DFT results

- GaAuSeTe in P3m1: PBE+D3(BJ) formation energy 0.0 eV per atom